First-principles data

Si (space group Fd-3m), Sn on Si's site at the coherent twin boundary on (111), charge 0, relative to its site in the bulk; HSE06 on r2SCAN geometries (VASP) (remark: not checked against measurements); segregation energy in a hexagonally stacked layer 1.2 Å from the fault centre -0.050 eV; site energy at 2.0 Å from the fault center (cubic stacking) -0.014 eV
amorphous In-Zn-O with In:Zn = 1:1, O atom (neighbours In at 2.01 Å (which has 5 O), Zn at 2.08 Å (4 O), In at 2.12 Å (6 O), In at 2.38 Å (6 O)), pristine structure from quench run 2; HSE06 ΔSCF on r2SCAN geometries (remark: not checked against measurements; a learned potential made the glass); O 1s XPS binding energy shift vs. the mean over O atoms in the defect-free film -0.10 eV
β-Si$_3$N$_4$(0001) slab terminated by 6.0 NH$_2$ and 6.0 NH per square nanometer of surface, O atom (bonded to N of the surface; accepting 2 H bonds from N) of adsorbed atomic O, surface coverage 0.67 nm⁻²; HSE06 ΔSCF on r2SCAN+rVV10 geometries (remark: not checked against measurements; at best metastable, as a reacted form is lower); O 1s XPS peak shift in binding energy, referenced to O with 2 bonded H neighbours in H$_2$O vapour -5.38 eV
S substituting for Sc at the coincidence interface of Al$_3$Sc(111) with Ta-terminated WC-type TaN(0001), interfacial solute density of one atom per 0.87 nm², 1:4 surface cells in coincidence at 0°, TaN side strained by -1.6% and -1.6%; RPBE (remark: not checked against measurements; an idealized interface, with no sites tried inside the TaN); lowest segregation energy, referenced to a substitutional site in bulk Al$_3$Sc (negative values favour segregation) -1.32 eV
orthorhombic Si$_2$ON$_2$ (space group #36), Ba incorporated on the Si sublattice; r2SCAN with HSE06 band edges (remark: the host's gap may be too narrow; the carriers probably lie mostly on the host's atoms); acceptor ionization energy (−1/0) 2.00 eV; (−1/0) CTL below the CBM 4.61 eV; (−2/−1) CTL above the VBM 3.04 eV; (−2/−1) CTL below the CBM 3.58 eV
substrate-free Hf$_{0.5}$Zr$_{0.5}$O$_2$ film with a thickness of 5 cation layers, cut parallel to the (111) plane of the polar Pca21 crystal, polar axis c, Hf and Zr in alternate planes, at -3% biaxial strain, bare, faces named by its polarization as cut; r2SCAN+rVV10 (remark: not checked against measurements; the film left that phase as it relaxed, and what it became depends on the search; the k-mesh can miss a band edge); ionisation energy E$_I$ on the P+ side 7.45 eV; ionization potential (IP) of the negative polar face 7.07 eV; depth of the conduction band minimum below the vacuum level of the positive polar face 3.06 eV; P− surface electron affinity 2.69 eV; calculated energy band gap (counting any surface states) 4.4 eV
tetragonal WSi$_2$ (space group #139), C11b structure, (001)[100] shear, all other stress components relaxed; r2SCAN meta-GGA (remark: not checked against measurements; in r2SCAN an instability sets in before the peak); engineering shear strain at peak shear stress 24.5 %
hydroxylated monoclinic-phase HfO$_2$($\bar{1}$11) with 2.3 terminal OH/nm² and 2.3 bridging OH/nm², after adsorbing 3.1 HCl/nm², reaction HCl(g) → HCl(surface, split or whole), surface area of 1.31 nm² per cell; r2SCAN+rVV10 (remark: not checked against measurements; a rebuilt layer, which a real surface needn't reach); mean reaction energy between zero coverage and this coverage -1.79 eV; ΔE$_r$ averaged over the coverage interval starting at 1.5 nm⁻² and ending at this coverage -1.67 eV
CH3N(CH3)CH2C(CH3)O adsorbed on Al/Ni-terminated NiAl(110); optB88-vdW//rev-vdW-DF2 (remark: the same calculation in rev-vdW-DF2 missed its lab check on binding energies); harmonic ΔG$_{ads}$ at 200 °C, 10 Pa -0.08 eV; harmonic ΔG$_{ads}$ at 300 °C, 10 Pa 0.25 eV; harmonic ΔG$_{ads}$ at 400 °C, 10 Pa 0.57 eV
anatase TiO$_2$ (space group #141), Ti vacancy, charge -1, spin 1/2, about Cs symmetry, nucleus: O with 1 O at 1.31 Å and 1 Ti at 2.04 Å, part of the defect and with the most spin; HSE06 hybrid DFT (remark: this charge is never the stable one; the state is in doubt); ¹⁷O principal hyperfine coupling constant (smallest in magnitude) 51.9 MHz; ¹⁷O HFC principal value A$_{ii}$ (second largest in magnitude) 60.7 MHz; ¹⁷O A-tensor eigenvalue of largest magnitude -242 MHz; core-polarisation term of the isotropic ¹⁷O HFCC 84.3 MHz
α-cristobalite SiO$_2$(101) with a single-silanol density of 4.9 nm⁻², band of the O-H stretch of OH bonded to Si (one mode per cell) at the reacting site after the step O-HfCl3* + NH3 → O-HfCl2(NH2)* + HCl (earlier: HfCl4 binds at O-H and loses Cl as HCl), in-plane cell area of 1.6 nm²; r2SCAN+rVV10 (remark: such values missed their lab check in r2SCAN+rVV10; the product may have lower forms); harmonic vibrational frequency 3823 cm⁻¹; 0→1 transition wavenumber (Morse oscillator estimate) 3638 cm⁻¹; harmonic wavenumber with deuterium substituted for hydrogen 2784 cm⁻¹
CH2CCCHCHC adsorbed on Rh(211); rev-vdW-DF2; Bader charge on the adsorbate (net) -0.68 e; ΔWF on adsorption, 1.07 nm² per adsorbate -0.58 eV; highest adsorbate normal-mode frequency (harmonic approximation) 3070 cm⁻¹
c-BN, interstitial H atom, defects of charge -1, ignoring scattering from mobile carriers; HSE06 (partly with r2SCAN force constants) + T-matrix and Boltzmann transport (remark: the same calculation in r2SCAN missed its lab check on dopants that give free carriers; the defect's scattering is probably a little low); phononic thermal conductivity at 300 K with 1 × 10¹⁷ defects per cubic centimeter 903 W/m·K; phonon heat conductivity for 1 × 10¹⁸ defects per cubic centimetre at 300 K 889 W/m·K; k$_L$ (300 K, defect conc. 1e19 cm⁻³) 781 W/m·K; k$_{ph}$ (300 K, defect conc. 1e20 cm⁻³) 472 W/m·K; κ$_{ph}$ (T = 300 K, n$_{def}$ = 1 × 10²¹ cm⁻³) 214 W/m·K
Al(CH2CHCH2) adsorbed on Al/Co-terminated CoAl(110); rev-vdW-DF2; d$_{min}$(Al–Co), adsorbate Al to surface Co 2.21 angstrom; shortest Al_ads–Al_surf distance 2.81 angstrom; d$_{min}$(C–Co), adsorbate C to surface Co 2.09 angstrom; d$_{min}$(C–Al), adsorbate C to surface Al 2.34 angstrom; d$_{min}$(H–Co), adsorbate H to surface Co 1.71 angstrom; maximum C–H bond distance in the adsorbate 1.18 angstrom
gas-phase reaction WF5(SH) → WF5 + SH; ωB97M-V//PBE0-D3(BJ) (remark: not checked against measurements); bond dissociation enthalpy at 298 K 215.8 kJ mol⁻¹; free energy change ΔG for the reaction at 298 K, 1 bar 167 kJ mol⁻¹; free energy change ΔG for the reaction at 500 K, 1 bar 133 kJ mol⁻¹; free energy change ΔG for the reaction at 700 K, 1 bar 101 kJ mol⁻¹
tetragonal (P42/nmc) Hf0.5Zr0.5O2 with Sc on 6.25% of the cation sites and compensating vacancies on 1.56% of the O sites, clamped to the polar phase's (001) plane at 0% biaxial strain, in its own lowest orientation, one quasi-random Hf15Zr15Sc2O63 cell; r2SCAN meta-GGA (remark: not checked against measurements); minimum pseudocubic lattice parameter 5.051 angstrom; median of the three pseudocubic lattice parameters 5.076 angstrom; maximum pseudocubic lattice parameter 5.257 angstrom
the gas-phase ligand exchange SiBr4 + AlH(CH3)2 → SiHBr3 + Al(CH3)2Br; r2SCAN-D4//ωB97X-D3(BJ) (remark: not checked against measurements); 298 K enthalpy of the transition structure for elementary step 2 of 2 on the singlet PES relative to infinitely separated reactants -21.2 kJ mol⁻¹
benzotriazole adsorbed on bare NiSi(010), in the setting Pnma, whose b is the shortest axis, adsorbed without dissociation, 0.89/nm²; r2SCAN+rVV10 (remark: the thin slab distorts; the surface is metastable, as it has a lower form); d$_{min}$(N_ads-Ni_surf) 2.13 angstrom; d$_{min}$(N_ads-Si_surf) 1.80 angstrom; largest N-N bond length change upon adsorption 0.134 angstrom; largest change in carbon-nitrogen bond length on adsorption 0.074 angstrom; largest C-C bond length change upon adsorption -0.016 angstrom
the gas-phase dissociative electron attachment e⁻ + MoOCl(OEt) → MoOCl + OEt⁻; B2GP-PLYP-D3(BJ)//ωB97X-D3(BJ) (remark: not checked against measurements); thermochemical threshold at 0 K 2.63 eV
cubic Pt$_7$Cu (space group #225); RPBE (remark: not checked against measurements); ρ₀λ product (constant mean free path approximation) 5.11 ×10⁻¹⁶ Ω m²
amorphous phase of In-Ga-Zn-O with 3:1:1 cation stoichiometry, In atom (bonded to 6 O at 2.10 to 2.44 Å), pristine structure from quench run 3; r2SCAN with semicore states (remark: such values missed their lab check, which had only other elements; a learned potential made the glass); ¹¹⁵In NQCC (C_Q) -294 MHz
gas-phase dissociation Ta(NEtMe) → Ta + NEtMe; ωB97M-V//ωB97X-D3(BJ) (remark: not checked against measurements; an atom's spin-orbit lowering may be too small); D_0 3.36 eV
a-InGaZnO$_4$, Zn atom (neighbours O at 1.89, 2.01 and 2.10 Å; H at 1.66 Å; nearest metal Ga at 3.02 Å; 1.66 Å from the defect) at an O vacancy holding one H (charge -1; as H on metal; the missing O was bonded to 1 Ga and 2 Zn; nearest metals Ga at 1.8 Å, Zn at 2.1 Å, In at 2.5 Å, Zn at 3.0 Å and Zn at 3.4 Å); LAK ΔSCF on r2SCAN geometries (remark: not checked against measurements; a learned potential made the glass; metals trap two of the electrons, and in HSE06 such forms are almost never as stable as charge +1; includes a lasting rearrangement of the glass; without the cell's charged background, about 0.2 eV higher per unit of positive charge); Zn 2p XPS binding energy shift vs. the mean over Zn atoms in the defect-free film 0.46 eV
diamond (C), Zn diffusing interstitially, path: the lowest for long-range travel, charge +2; r2SCAN meta-GGA (remark: this method missed its lab check); lowest principal value of the elastic dipole difference, saddle point minus orientation-averaged ground state (positive = expansive) -18.6 eV; middle eigenvalue of ΔP = P$_{saddle}$ − ⟨P$_{ground}$ state⟩, with ⟨ ⟩ the average over orientations (positive for lattice expansion) 14.7 eV; max. principal value of the migration dipole tensor, transition state minus orientational average of the ground state (> 0 for expansion) 14.7 eV
isolated neutral O–In atom pair, lowest electronic state found, head-on collision, vs. center-of-mass energy; scalar-relativistic LDA (remark: not checked against measurements); classical turning point at 1000 eV 0.4625 angstrom; classical turning point at 3000 eV 0.2989 angstrom
a single Ru adatom on bare wurtzite ZnO(10-10); r2SCAN+rVV10 (remark: this method missed its lab check on metal adatoms; the adatom is metastable, as it's lower once it enters or rearranges the surface; functionals disagree on its spin); energy of adsorption from the free atom (negative for stable adsorption) -2.349 eV
gaseous GeCl3(SH); PBE0-D3(BJ); total dipole moment 1.44 D; highest occupied molecular orbital (HOMO) energy -8.39 eV; calculated H-L gap 6.12 eV; zero-point energy (ZPE) 36.1 kJ mol⁻¹; S° at T = 298 K 383 J/(mol K); ω of the strongest IR band (harmonic) 441 cm⁻¹
trigonal V$_2$N (space group #162), H at a vacancy trap on the N sublattice, energetically preferred N site, 6 V in the coordination shell of H; r2SCAN meta-GGA; minimum H-V distance 1.98 angstrom; H offset from the closest perfect-lattice N position (a vacancy) 0.00 angstrom
CdI2-type HfS$_2$, interstitial Al atom; DD-RSH-CAM; shortest Al–S separation, defect charge +3 2.44 angstrom
zinc-blende GaP (space group F-43m), Ni on Ga's site; DD-RSH-CAM (remark: may be too deep; less sure for a partly filled d or f shell; this method missed its lab check); acceptor ionization energy (−1/0) 0.43 eV; (−1/0) CTL below the CBM 1.88 eV; vs expt.: GaP (F-43m): defect level above the valence band 0.51 eV (for Ni, acceptor, one of two levels), defect level below the conduction band 0.82 eV (for Ni, acceptor, one of two levels)
gaseous 2-dimethylaminoethanol (Hdmae), O atom (bonded to H and C), isolated gas-phase molecule; PBEsol ΔSCF on r2SCAN+rVV10 geometries; O 1s BE (vs. E$_{vac}$, one-point calibration to experiment) 538.15 eV; O 1s XPS peak shift in binding energy, referenced to O with 2 bonded H neighbours in H$_2$O vapour -1.75 eV
Ir(111), with a quarter layer of O in fcc hollows (2×2), intact adsorbed acetone, coverage 0.98 per nm²; r2SCAN on r2SCAN+rVV10 geometries; electron work function (EWF) with adsorbate 4.20 eV